formula & symmetry & system & functional & remark & result \\
\hline
initially unpassivated gold (100) surface with iodine adsorbed to an areal density of 8.9 atoms/nm² & - & removal of one surface atom as AuI2(g), 1.34 nm² surface cell & rev-vdW-DF2//r2SCAN+rVV10 & not checked against measurements; a rebuilt layer, which a real surface needn't reach; an upper bound & E$_{removal}$ (easiest site found, any ligands from the surface) 1.51 eV \\
iodine transfer from adsorbed TaNI$_{4}$ to the N-terminated ε-TaN(10$\bar{1}$1) surface to form adsorbed TaNI$_{3}$ & - & - & harmonic transition-state theory on rev-vdW-DF2 & this method missed its lab check on barriers & log10 of the site-normalized backward rate constant in s⁻¹ at unit coverages, 300 °C 0.0 \\
sphalerite ZnTe & - & V$_{\mathrm{Te}}$ defect, overall spin moment 1 μB when the defect charge is +1, 0 μB when it is 0 & HISS & one charge is never the lowest (negative U); such values missed their lab check & E$_{em}$ for electron capture at q = +1 (vertical, if radiative) 0.45 eV; optical ionization energy (vertical) for hole detrapping from charge +1 2.19 eV \\
single Ag adatom on free-standing pristine monolayer 1H-WSe$_{2}$ under 4% biaxial tensile strain & - & at the transition state for crossing the sheet & r2SCAN+rVV10 & - & d$_{⊥}$ from the sheet mid-plane 2.32 Å; Bader charge of Ag 0.28 e; Hirshfeld atomic spin moment, Ag 0.00 Bohr magnetons; spin moment of the whole cell (N↑ − N↓) 1 Bohr magnetons; shortest Ag–Se interatomic distance 2.44 Å; shortest Ag–W interatomic distance 2.79 Å \\
InP & F$\bar{4}$3m & recoiling In atom, single 17.2 eV recoil along [-1 -0.72 0.65] in a 144-atom cell at 0 K, 4-fold P coordination, launched 11° from the vector to a bonded neighbour, initial line of flight passing 0.5 Å from the P atom 2.5 Å ahead & r2SCAN molecular dynamics & - & instantaneous KE of the primary recoil (t = 7.21 fs) 16.25 eV; instantaneous KE of the primary recoil (t = 11.57 fs) 14.30 eV; instantaneous KE of the primary recoil (t = 16.29 fs) 10.99 eV; instantaneous KE of the primary recoil (t = 23.48 fs) 6.57 eV; instantaneous KE of the primary recoil (t = 33.38 fs) 4.35 eV; instantaneous KE of the primary recoil (t = 50.12 fs) 3.29 eV \\
beta-Si$_{3}$N$_{4}$ & - & H$_{\mathrm{i}}$-O$_{\mathrm{N}}$, at the N site with 3 Si neighbors (average distance 1.74 Å), spin moment 0 μB in the -2 charge state and 1 μB in the -3 charge state, with the -2 charge state in a metastable structure & HISS & it has rearranged away from the named sites; one charge is never the lowest (negative U); the pair isn't bound at some charges; such values missed their lab check & Franck–Condon shift d$_{FC}$ in charge state -2, from the geometry of charge state -3 1.41 eV; Huang–Rhys factor for lattice relaxation after the charge-state change -3 → -2, evaluated in charge state -2 29; ħΩ (charge -2, -2/-3 configuration coordinate) 44 meV; Franck–Condon shift d$_{FC}$ in charge state -3, from the geometry of charge state -2 1.40 eV; Huang–Rhys factor for lattice relaxation after the charge-state change -2 → -3, evaluated in charge state -3 30; ħΩ (charge -3, -2/-3 configuration coordinate) 41 meV \\
surface reaction CoCl$_{2}$* → CoCl* + Cl* on CoSi (100), Co/Si-terminated, carrying 8.5 Cl per nm² beforehand & - & surface cell area 1.17 nm² & harmonic transition-state theory on rev-vdW-DF2 & this method missed its lab check on clean surfaces' barriers; the surface itself rearranges; the layer rearranges into a higher form than its reference, and a lower one may exist; an adsorbed state may be short-lived; the barrier may be too high, as the path starts above the reactants' lowest state; only an estimate, as no saddle converged & decadic logarithm of the forward rate coefficient in s⁻¹ at 200 °C 1.9; decadic logarithm of the forward rate coefficient in s⁻¹ at 300 °C 3.7; decadic logarithm of the forward rate coefficient in s⁻¹ at 400 °C 5.0 \\
isolated Sn atom adsorbed at the B-type ledge of Hf(0001) (triangular microfacet geometry) & - & - & GGA-PBEsol & the same calculation in r2SCAN+rVV10 missed its lab check on metal adatoms & adatom adsorption energy at the lower step edge, referenced to the isolated atom (negative if bound) -5.098 eV \\
clean C54-TiSi$_{2}$(001) & - & N atom (bonded to 2 C, and to Ti of the surface; one of 2 alike) of intact adsorbed Sn(NMe2)4, coverage 0.64 × 10¹⁴ cm⁻² & r2SCAN ΔSCF on r2SCAN+rVV10 geometries & not checked against measurements; the thin slab distorts; the surface is metastable, as it has a lower form; partly dissociated, with a bond stretched by over 18%; at best metastable, as a reacted form is lower & N 1s BE shift vs. N bonded to 2 C and Sn in Sn(NMe2)4(g) (WF of adsorbate-free surface added) -1.63 eV; N 1s initial-state CLS (vs. N bonded to 2 C and Sn in gas-phase TDMASn, adsorbate-free surface work function added) 0.71 eV; final-state (screening) part of the N 1s shift (relative to N bonded to 2 C and Sn in gaseous Sn(NMe2)4, after adding the adsorbate-free surface's work function) -2.34 eV \\
amorphous-phase GeSe & - & reaction Ge-Ge + H2 → Ge-H + H-Ge of one molecule with one Ge-Ge bond, at one 2.52 Å bond picked as typical, with the attacked Ge bonded to 4 Ge, and the leaving Ge to 2 Se and 2 Ge at angles of 85°, 114° and 120° to the bond & rev-vdW-DF2 on r2SCAN+rVV10 geometries & barely checked against measurements; a learned potential made the glass; other bonds change too; probably about 0.2 eV too low, to judge by coupled cluster on molecules; the highest of 3 saddles & energy of the transition state with respect to the separated reactants (free molecule and glass) 1.15 eV; E$_{a}$ (from the molecule's lowest state next to the bond) 0.94 eV \\
amorphous Ga-Zn mixed oxide with a molar Ga-to-Zn ratio of 5:1 & - & O atom (bonded to 2 Ga; 3.69 Å from the defect) at an O vacancy holding one H (charge +1; as H on metal; the missing O was bonded to 3 Ga; nearest metals Ga at 1.8 Å, Ga at 2.3 Å, Ga at 3.1 Å, Zn at 3.1 Å and Ga at 3.5 Å) & r²SCAN & such values missed their lab check; a learned potential made the glass & oxygen-17 quadrupolar coupling C_Q -5.37 MHz; quadrupole asymmetry parameter η 0.71 \\
adsorbed AlHCl on Al-terminated Ni$_{2}$Al$_{3}$(10$\bar{1}$1) & - & - & r2SCAN+rVV10//rev-vdW-DF2 & the same calculation in rev-vdW-DF2 missed its lab check & E$_{f}$ relative to Al(s) and HCl(g) -2.13 eV \\
baddeleyite (ZrO$_{2}$) & - & N$_{\mathrm{O}}$-Mg$_{\mathrm{Zr}}$, charge 0, spin 1/2, on the O site with 3 Zr at a mean 2.09 Å, about C1 symmetry, nucleus: Zr with 6 O at 2.11 to 2.22 Å and 1 N at 2.24 Å, 2.24 Å from the atom with the most spin & DD-PBE0 on HSE06 geometries & - & quadrupole interaction constant eQV_zz/h for zirconium-91 -22.5 MHz; local spin population from Voronoi analysis -0.007 electrons \\
diamond cubic Si & Fd$\bar{3}$m & Li$_{\mathrm{i}}$-Pt$_{\mathrm{Si}}$, charge 0, spin 1/2, about C1 symmetry, nucleus: Pt with 4 Si at 2.34 to 2.36 Å and 1 Li at 2.50 Å, part of the defect and with the most spin & PBEsol on HSE06 geometries & transition-metal guests' couplings missed their lab check; the ground state is unsure; much of the isotropic part may be the PAW potential's error; the orbital term is left out, and may be large & ¹⁹⁵Pt isotropic hyperfine constant -98.8 MHz \\
Hf-O bond breaking by H$_{2}$O$_{2}$(aq), without O-O scission, in HfO$_{2}$ modeled as a Hf(OH)F$_{2}$-OHf(OH)$_{3}$ cluster & - & 3 additional explicit water molecules, 1 M etchant, pathway in which the metal first binds the incoming group & ωB97M-V/SMD//B3LYP-D4 & this method missed its lab check; in ωB97M-V/SMD it lies below a neighboring minimum, so is no barrier from that side; includes the metal's uptake of water; the metal may hold too few waters; forms with a further bridge, which can be much lower, were left out & ΔG of TS2 vs. separated reactants (H transfer, 25 °C) -115.4 kJ/mol \\
clean alpha-Al$_{2}$O$_{3}$ (1$\bar{1}$02) & - & etch step *Al + *OH + HF(g) → *Al-F + H2O(g) (HF turning OH into H2O; once the site has reacted with 1 HF), 1.22 nm² surface cell & r2SCAN+rVV10 & not checked against measurements; a lower path may exist & activation energy E$_{a}$ with respect to the adsorbed reactant state 1.09 eV; E(TS) − E(separated reactants) -0.45 eV; E$_{a}$,rev (from adsorbed products) 0.23 eV \\